| Crystal | System | Theory | Remark | Result |
|---|---|---|---|---|
| OH-terminated α-cristobalite SiO2(101) with 4.9 single Si-OH groups per nm² | band of the C-C stretch of CH bonded to two C and Mg (the lower in wavenumber of 2 such; one mode per cell) at the reacting site after the step O-SiMe3* + MgCp2 → O-Mg(C5H5)* + Si(C5H5)Me3 (earlier: SiMe3(NMe2) binds at O-H and loses NMe2 as HNMe2), 1.6 nm² cell | r2SCAN+rVV10 | the product may have lower forms | mean length of the stretching bonds 1.418 Å; Cartesian force constant between the bond's two atoms (along the bond) 28.2 eV/Å² |
| pristine Mo(110) slab | band of the symmetric C-H stretch of CH2 bonded to C and three Mo (one mode per cell) at the reacting site before the step Et* + H* → C2H6 (earlier: C2H6 dissociates at a bond to H), 1.1 nm² cell | PBEsol | - | mean length of the stretching bonds 1.145 Å |
| β-Si3N4(0001) functionalized with NH2 at 6.0/nm² and NH at 6.0/nm² | band of the symmetric N-H stretch of weakly hydrogen-bonded NH2 bonded to Si (2 modes per cell) at the reacting site after the step Ru(dmbd)(CO)3 → Ru(dmbd)(CO)2* + CO (dmbd = 2,3-dimethylbutadiene), 1.5 nm² cell | PBEsol | the product may have lower forms | mean length of the stretching bonds 1.021 Å |
| clean, 2×1-reconstructed (001) face of silicon | band of the Si-H stretch of SiH bonded to three Si (one mode per cell) at the reacting site after the step GeH3CH3(g) → GeH2CH3* + H* (at the two atoms of one dimer (bare Si and bare Si)), 2.4 nm² cell | rev-vdW-DF2 | the product may have lower forms | mean length of the stretching bonds 1.507 Å |
| hydroxyl-terminated monoclinic HfO2(-111) with 2.3 terminal and 2.3 bridged OH per nm² | band of the Hf-O stretch of OH bonded to two Hf (mixed with the antisymmetric Hf-O stretch of O bonded to four Hf; antisymmetric Hf-O stretch of O bonded to C and two Hf; one mode per cell) at the reacting site after the step O-H* + Hf(OMe)4 → O-Hf(OMe)3* + MeOH, 1.3 nm² cell | r2SCAN+rVV10 | the product may have lower forms | mean length of the stretching bonds 2.104 Å; Cartesian force constant between the bond's two atoms (along the bond) 7.1 eV/Å² |
| amorphous InGaZnO4 with 6.9 OH per nm² | band of the Si-O stretch of O bonded to Ga and Si (mixed with the Ga-O stretch of O bonded to Ga and Si; one mode per cell) at the reacting site before the step O-H* + O-SiH2(NHtBu)* → (O)2SiH2* + tBuNH2 (earlier: SiH2(NHtBu)2 binds at O-H and loses NHtBu as tBuNH2), 1.2 nm² cell | r2SCAN+rVV10 | one small patch, and a learned potential made the glass | mean length of the stretching bonds 1.622 Å; Cartesian force constant between the bond's two atoms (along the bond) 27.9 eV/Å²; share of the named motion in the band 72 % |
| clean Ge(100)-p(2×2) with buckled dimers | band of the antisymmetric C-H stretch of CH3 bonded to Si (6 modes per cell) at the reacting site after the step SiMe3(NMe2) → SiMe3* + NMe2*, 1.3 nm² cell | rev-vdW-DF2 | the product may have lower forms | mean length of the stretching bonds 1.104 Å |
| OH-terminated α-Al2O3(0001) with 15.3 bridging OH nm⁻² | band of the antisymmetric C-H stretch of CH3 bonded to N (the higher in wavenumber of 2 such; 2 modes per cell) at the reacting site before the step O-H* + O-SiMe2(NMe2)* → (O)2SiMe2* + HNMe2 (earlier: SiMe2(NMe2)2 binds at O-H and loses NMe2 as HNMe2), 1.4 nm² cell | PBEsol | - | mean length of the stretching bonds 1.102 Å |
| pristine Ru(0001) slab | band of the C-H stretch of CH3 bonded to N (the 2nd highest in wavenumber of 3 such; one mode per cell) at the reacting site after the step SiMe3* → SiMe2* + Me* (earlier: SiMe3(NMe2) dissociates at its bond to NMe2), 1.0 nm² cell | r2SCAN+rVV10 | the product may have lower forms | mean length of the stretching bonds 1.105 Å; Cartesian force constant between the bond's two atoms (along the bond) 26.0 eV/Å² |
| pristine Ir(111) slab | band of the antisymmetric C-H stretch of CH3 bonded to C (4 modes per cell) at the reacting site after the step ZnEt2 → ZnEt* + Et*, 1.0 nm² cell | r2SCAN+rVV10 | the product may have lower forms | mean length of the stretching bonds 1.097 Å |
| pristine W(110) slab | band of the Ru-C stretch of C bonded to O, Ru and two W (mixed with the symmetric W-C stretch of C bonded to O, Ru and two W; the higher in wavenumber of 2 such; one mode per cell) at the reacting site after the step Ru(dmbd)(CO)3 → Ru(dmbd)(CO)2* + CO* (dmbd = 2,3-dimethylbutadiene), 1.1 nm² cell | r2SCAN+rVV10 | the product may have lower forms | mean length of the stretching bonds 1.945 Å; Cartesian force constant between the bond's two atoms (along the bond) 9.7 eV/Å²; share of the named motion in the band 24 % |